Calculated properties

| compound | symmetry | system | functional | remark | result |
|---|---|---|---|---|---|
| red lead (Pb₃O₄) | - | - | DFT-HSE06 | - | calculated least direct gap 2.18 eV |
| ScTa₄C₅ (scandium tantalum carbide) | I4/m, no. 87 | - | DFT-r2SCAN | - | density 12.24 g/cm³; energy above competing phases 1 meV/atom; cohesive energy 8.18 eV/atom; states at Fermi level 0.24 per eV per atom |
| Ba₄Nd₄Cd₄HF | I4̄, no. 82 | - | r2SCAN+rVV10 | 4f moments left out; the magnetic order is undecided | largest atomic moment 0.06 μB; magnetisation 0.03 T; size of the spin polarisation at Fermi level 14 % |
| AgAu₂V₃O₁₂ (silver gold vanadium oxide) | C2/c, no. 15 | - | DFT-r2SCAN | - | bulk modulus 22 GPa |
| FeNi3Si2P10 | P-1 | (1-11) surface, no spin | DFT-r2SCAN | - | surface energy 1.1 J/m2 |
| Cr2RhO6 | Cmmm | (100) surface | DFT-r2SCAN | - | surface energy 1.2 J/m2 |
| Pb26TeSe27 | I4/mmm | - | DFT-r2SCAN | - | formation energy -0.6 eV/atom |
| NbB₃O₇ | Cm, no. 8 | - | DFT-r2SCAN | - | volume 9 Å³/atom |
| NaPtAsS₂ | Pca2₁, no. 29 | against: InP | G0W0 from r2SCAN | - | calculated band gap by G0W0 2.38 eV |
| Fe-Al compound Fe₂Al₃ | I4/mmm, no. 139 | (001) facet | RPBE | on (001), next to Al, at a higher saddle than the lowest, with the bond at 1.21 Å | transition-state energy for splitting N2 in RPBE 1.51 eV |
| Ca₄Bi₉CdSbO₃₀ | P312, no. 149 | - | r2SCAN+rVV10 | - | density 7.13 g/cm³; energy above competing phases 47 meV/atom; cohesive energy 4.19 eV/atom |
| Sr₇CuPd₈F₄₈ (strontium copper palladium fluoride) | P1, no. 1 | - | DFT-r2SCAN | the magnetic order is undecided | largest atomic moment 0.74 μB; magnetisation 0.01 T |
| Rb2Ba22Si8O39 | P4/m | - | DFT-r2SCAN | - | density 5.52 g/cm³; energy above competing phases 31 meV/atom; cohesive energy 5.81 eV/atom |
| Ti₃SnNb₂O₁₃ (titanium tin niobium oxide) | P2/m, no. 10 | (001) facet, on: cation | r2SCAN+U | - | adsorption energy of H2O on a metal or metalloid ion -0.69 eV; adsorption energy of H2O on a metal or metalloid ion less that of NH3 0.30 eV |
| In2Te2Se | Cc | - | r2SCAN+rVV10 | - | density 5.52 g/cm³; energy above competing phases 11 meV/atom; cohesive energy 3.09 eV/atom |
| Zr₂ZnN (zirconium zinc nitride) | C2/m, no. 12 | - | DFT (LDA) | - | net magnetic moment 0.0 μB/atom |